Calculated properties

[DFT (PBE)] FePCl (Pmn21, #31): lattice constant a = 3.301 Å, lattice constant b = 5.173 Å, lattice constant c = 5.443 Å, density = 4.369 g/cm³, mean distance to the nearest neighbour = 2.230 Å, shortest distance between two atoms = 2.157 Å
[DFT-LDA] Bi3SbS2Te4(010) slab (Cm, #8), thickness t = 4.2 Å: surface energy = 0.36 J/m²
[DFT (PBEsol)] ordered Sn0.5Ge0.25Si0.25 (P-4m2, #115), B_{Si}, on 1 of 8 sublattice sites: lattice constant a = 4.238 Å, lattice constant c = 6.005 Å, mean distance from the doped site to its 4 nearest neighbours = 2.303 Å, change in volume per atom = -2.789 %
[PBE+D3(BJ)] Sn2GeSe6 (C2/m, #12), sheet, 1-layer: cleavage energy = 0.37 J/m²
[PET-OMat-S (machine-learned potential)] Fe2SeTe (P-6m2): bulk modulus = 60 GPa
[HSE06@PBE] SiGe3 (R3m), (11-20) surface, 4.0 Å film, hydrogen-capped: ionization energy = 5.38 eV
[DFT-LDA] Na3AgIn2 (Fd-3m, #227): density of states within about 0.4 eV of the Fermi level = 0.329 states/eV per atom
[AM05] NbW (Pm-3m, #221): density of states within about 0.4 eV of the Fermi level = 0.651 states/eV per atom, energy of mixing from Nb and W in the Im-3m structure = -44.07 meV/atom
[PET-OMat-S (machine-learned potential)] WMoIn2As2 (C2/m): bulk modulus = 98 GPa
[DFT (PBEsol)] AuNiSn(001) slab (I4/mmm, #139), thickness t = 12.5 Å: calculated band gap = 0.00 eV
[hybrid DFT (HSE06)] Ga3PSb2(010) slab (Imm2, #44), thickness t = 19.0 Å (remark: doubtful: the step to a band edge, which was taken from another method's bands, may not hold here): calculated smallest direct gap = 0.960 eV
[PBE+D3(BJ)] Pb2SnBr2I4 (P3m1, #156), S_{Br} (next to 3 Pb), on 1 of 8 sublattice sites: substitution energy = 2.25 eV
[DFT (PBE)] ZrCu2Cd (Fm-3m), (110) surface, 4.5 Å film: calculated band gap = 0.00 eV
[DFT (PBEsol)] SnSi5(11-20) slab (P3m1, #156), 7.9 Å layer with hydrogen surface passivation: ionization energy = 4.66 eV
[revPBE] HfZr2CN2 (Imm2, #44), Cl_{N} (site 1 of 2), 25% Cl substitution: density of states within about 0.4 eV of the Fermi level = 0.291 states/eV per atom
[DFT (PBEsol)] Be (P63/mmc, #194), B_{i}[0], 72-atom simulation cell: density of states within about 0.4 eV of the Fermi level = 0.081 states/eV per atom